DFT results

Formula, Symmetry, System, Method, Remark, Result
tetragonal indium(II) telluride, -, "under biaxial strain of -2.4% in the (100) plane, other dimensions fixed", r2SCANh, -, energy difference ΔE with respect to the unstrained lattice 7.930 meV per atom; average in-plane stress (tensile positive) -1.691 GPa
TiMgLi2S4, "I-4, #82", -, hybrid DFT (HSE06), -, computed band gap 3.5 eV
InMnZr2, "P4/mmm, #123", -, vdW-DF2, without LO-TO splitting, highest-frequency Γ mode without LO–TO splitting 198 1/cm
Au2PbBaAs2, "P-3m1, #164", under biaxial strain of +0.8% in the (11-20) plane, DFT (PBEsol), -, density of states N(E) averaged over approximately EF ± 0.2 eV 0.169 states/eV per atom; energy difference ΔE with respect to the unstrained lattice 0.902 meV per atom; average in-plane stress (tensile positive) 0.763 GPa
NiTa7, "I4/mmm, #139", -, vdW-DF2, -, density of states N(E) averaged over approximately EF ± 0.2 eV 0.837 states/eV per atom
Ba4TiRuO8, Cmmm, -, v2-sregTM, -, total magnetic moment per atom 0.1 μB per atom
Cd2BO3F, "R-3c, #167", -, DFT (r2SCAN), -, c33 66.17 GPa; c44 1.76 GPa; Voigt-Reuss-Hill Poisson ratio ν_VRH 0.442
Li4HF3, "Pm-3m, #221", -1.5% strain applied along the [111] axis, HSE06+BSE, -, binding energy of the first direct exciton 1.672 eV; lowest bright exciton energy 7.023 eV; refractive index n at 589 nm with electron-hole interaction 1.597